First-principles data

crystal, space group, theory, volume per atom [A^3/atom]
Ta4CoSi, I422, DFT (PBEsol), 15.5